Calculated properties

| Formula | Symmetry | System | Method | Remark | Result |
|---|---|---|---|---|---|
| a single Cu adatom on Mo(110) with Ag in a quarter of its top layer | - | - | RPBE | the same calculation in r2SCAN+rVV10 missed its lab check on metal adatoms; the added element's arrangement is assumed | Eb of the adatom relative to the free atom (negative = bound) -2.989 eV |
| an isolated pair of neutral Mg and Re atoms | - | lowest electronic state found, spin-unrestricted | scalar-relativistic r²SCAN | spin-contaminated, so the true ground state's may differ | twice the total spin projection (2S_z) at 1.8 Å 3; twice the total spin projection (2S_z) at 2 Å 3 |
| amorphous Ga-Zn oxide (Ga:Zn = 1:2) | - | Zn atom (neighbours O at 1.96, 1.97, 1.98 and 1.99 Å; nearest metal Ga at 3.14 Å; 5.21 Å from the defect) at interstitial H (charge 0; as a hydroxyl; nearest metals Ga at 2.4 Å, Zn at 2.5 Å, Ga at 2.6 Å, Zn at 2.7 Å and Zn at 2.8 Å) | LAK on r²SCAN geometries | not checked against measurements; a learned potential made the glass; the isotropic part lacks core polarization; this form is never the stable one in HSE06 | ⁶⁷Zn isotropic hf coupling 16.3 MHz; smallest-magnitude ⁶⁷Zn A-tensor principal component 15.0 MHz; intermediate-magnitude principal value of the ⁶⁷Zn hyperfine tensor 15.7 MHz; largest-magnitude ⁶⁷Zn A-tensor principal component 18.3 MHz |
| bixbyite In2O3 | Ia-3 | Tc-on-In substitution, most stable geometry for each charge state | HSE06 hybrid DFT | the supercell may bias an open shell's anisotropy; not checked against measurements | formation energy change ΔE_form at the VBM for defect charge +2 and a -1.5% hydrostatic change in cell volume -62 meV; formation energy change ΔE_form at the VBM for defect charge +2 and a +1.5% hydrostatic change in cell volume 58 meV; strain-induced change in formation energy of the defect in charge state +2 with the Fermi level at the valence band maximum, most favourable orientation, (001) biaxial strain of -2% -36 meV; strain-induced change in formation energy of the defect in charge state +2 with the Fermi level at the valence band maximum, most favourable orientation, (001) biaxial strain of +2% 114 meV; change in defect formation energy at -1% strain under uniaxial stress along [110] for charge state +2, most favorable orientation, Fermi level at the VBM -7 meV; change in defect formation energy at +1% strain under uniaxial stress along [110] for charge state +2, most favorable orientation, Fermi level at the VBM 16 meV |
| amorphous SiO2 with 4.1 OH per nm² | - | bis(cyclopentadienyl)cobalt adsorbed on a full inhibitor layer of acetic acid (bound by AcOH + OH* → C2H3O2* + H2O; 3.4 per nm²), 1.45 nm² cell | r²SCAN+rVV10 | not checked against measurements; one patch of a glass that a learned potential made; the slab has a lower form | energy change on adsorption of the intact molecule (negative if bound) -0.61 eV |
| TiCl4/W2N(001) (clean surface, tetragonal β-Mo2N-type phase) | - | molecularly adsorbed at 0.68 per nm² | rev-vdW-DF2 | the surface is metastable, as it has a lower form | min. d(Ti–W), adsorbate Ti to surface W 2.83 Å |
| anatase TiO2 co-doped with 1 Lu substituting for Ti and 1 interstitial H per 8 formula units | - | energetically most favorable arrangement found, stress-free monoclinic cell (Cm) | DD-PBE0 on r²SCAN+rVV10 geometries | not checked against measurements; 4f levels left out | theoretical band-gap energy 3.7 eV |
| the reaction W(CH3NCH2)* → W* + CH3NCH2* on W(110) | - | - | harmonic transition-state theory on rev-vdW-DF2 | this method missed its lab check on barriers | log10 of the forward rate constant in s⁻¹ at 200 °C 7.6; log10 of the forward rate constant in s⁻¹ at 300 °C 8.6; log10 of the forward rate constant in s⁻¹ at 400 °C 9.3; base-10 logarithm of the per-site reverse rate constant in s⁻¹ at 300 °C and unit coverages 5.7 |